DFT results

With PBEsol on r2SCAN+rVV10 geometries, we obtain for a free-standing (112) film of 8 cation layers cut from tetragonal (P42/nmc) Hf0.5Zr0.5O2 (indexed on a 3.6 × 3.6 × 5.2 Å cell, Hf and Zr in alternate planes, with 5 H2O taken up on each face per 37 Å² cell) (remark: not checked against measurements; the film left that phase as it relaxed, and what it became depends on the search; some molecules are loosely bound and turn easily; sensitive to the arrangement of H) an absolute vacuum-level difference between the two surfaces of 0.01 eV. With r2SCAN on r2SCAN+rVV10 geometries, we obtain for an unsupported 5-cation-layer ZrO₂ (211) slab cleaved from the antipolar Pbca phase (8 adsorbed H₂O per face per 91 Å² surface unit cell, indices based on a 10.1 × 5.3 × 5.1 Å unit cell) (remark: not checked against measurements; some molecules are loosely bound and turn easily; sensitive to the arrangement of H) an absolute vacuum-level difference between the two surfaces of 0.00 eV. Calculations on a free-standing HfO₂ slab (parent phase: tetragonal P42/nmc, orientation: (101), cation layers: 5) (3 adsorbed HCl per face per 45 Å² surface unit cell, indices based on a 3.6 × 3.6 × 5.2 Å unit cell) with PBEsol on r2SCAN+rVV10 geometries (remark: not checked against measurements; it may have no barrier to the lower form; some molecules are loosely bound and turn easily; sensitive to the arrangement of H; only metastable) yield an absolute vacuum-level difference between the two surfaces of 0.00 eV.